Calculated properties

In4PAsSb2 [R3m], neutral phosphorus-on-arsenic antisite defect, 32-atom supercell, elemental reference states by PBEsol => defect formation energy 0.11 eV
Sr2TiO4 [Fmmm], neutral Sr vacancy, under -2% of biaxial strain in the (110) plane (on the ordered crystal's own axes), 35-atom cell, from the pure elements by PET-OMat-S (machine-learned potential) => defect formation energy 7.63 eV
zinc-blende CdTe [F-43m], neutral Cd-on-Te antisite, 32-atom cell, Te-rich by PBE+D4 (remark: doubtful: it includes the strain energy of another functional's geometry) => defect formation energy 3.91 eV
HfMoSe3Te [P3m1], neutral tellurium-on-hafnium antisite defect, 24-atom supercell, elemental reference states by SCAN (remark: doubtful: it includes the strain energy of another functional's geometry) => defect formation energy 3.60 eV